Formula, Symmetry, Functional, Atomic volume [Å³/atom]
Ni2CaP4, #70, r²SCAN+rVV10, 16.0
W2VGeSi5, #107, PET-OMat-S (machine-learned potential), 13.7
CuPd2Fe, #123, DFT (PBEsol), 13.1
Co4La2SrBaO10, #139, SevenNet-l3i5 (machine-learned potential), 13.5